Simulation summary

At the rev-vdW-DF2 level, the reaction Al(N(CH3)2)(hfac)* → Al(N(CH3)2)* + hfac* on Al/Cu-terminated θ-CuAl2(101) (hfac: hexafluoroacetylacetonate) (remark: this method missed its lab check; the surface itself rearranges; a much lower path may exist; DFT didn't follow the whole path) shows a transition-state energy relative to the adsorbed reactant of 1.69 eV. According to r2SCAN+rVV10//rev-vdW-DF2, surface decomposition of AlH3* to AlH2* + H* on the Al termination of Ni2Al3(10-11) (remark: the same calculation in rev-vdW-DF2 missed its lab check) has a transition-state energy relative to the adsorbed reactant of 0.50 eV and a transition-state level on the energy profile, with the gas-phase reactant as zero of -2.17 eV. According to optB88-vdW//rev-vdW-DF2, IrH(PF3)4(ads) → Ir(PF3)4(ads) + H(ads) on Ir(111) at a CO precoverage of 5.6 nm⁻² (1.61 nm² cell) (remark: the same calculation in rev-vdW-DF2 missed its lab check on clean surfaces' barriers; an adsorbed state may be short-lived; the barrier may be too high, as the path starts above the reactants' lowest state) has a transition-state energy relative to the adsorbed reactant of 1.21 eV. According to r2SCAN+rVV10//rev-vdW-DF2, the reaction Mo((CH3)3CN)2Cl2* → Mo((CH3)3CN)Cl2* + (CH3)3CN* on Mo(110) precovered with 9.1 CO per nm² (1.75 nm² cell) (remark: the same calculation in rev-vdW-DF2 missed its lab check on clean surfaces' barriers; the surface itself rearranges; the layer rearranges into a higher form than its reference, and a lower one may exist; it may split as it lands; a ligand has nearly left the adsorbed molecule; the barrier may be far too high, as the path may not begin at the reactant's lowest pose; only an estimate, as no saddle converged) has a transition-state energy relative to the adsorbed reactant of 1.91 eV. According to r2SCAN+rVV10//rev-vdW-DF2, the reaction Ru(Me-amd)2(CO)2* → Ru(Me-amd)(CO)2* + Me-amd* on Ru(10-15) precovered with 5.9 Al per nm² (1.69 nm² cell, Me-amd: N,N'-dimethylacetamidinate) (remark: the same calculation in rev-vdW-DF2 missed its lab check on clean surfaces' barriers; DFT didn't follow the whole path) has a transition-state energy relative to the adsorbed reactant of 0.06 eV and a transition-state level on the energy profile, with the gas-phase reactant as zero of -4.65 eV. At the rev-vdW-DF2 level, the reaction Rh(C2H4)2(Cp)* → Rh(cyclo[CCHCHCHCH])(C2H4)2* + H* on Rh(211) precovered with 1.7 (Cp) per nm² (1.78 nm² cell) (remark: this method missed its lab check on clean surfaces' barriers; the layer rearranges into a higher form than its reference, and a lower one may exist; an adsorbate's ring lies on the surface, and has nearly left its metal; an adsorbed state may be short-lived; the search may have missed a lower arrangement of the layer) shows a transition-state energy relative to the adsorbed reactant of 0.79 eV.